Simulation summary

At the DFT-PBE level, triclinic Ba2EuI5Br (P1, triclinic) shows a volume per atom of 55.0 Å³ per atom.

At the r²SCAN+rVV10 level, orthorhombic HgAu2GeTe4 (I222, orthorhombic) (remark: with spin-orbit coupling) shows a ΔE vs. competing phases of 52 meV atom⁻¹.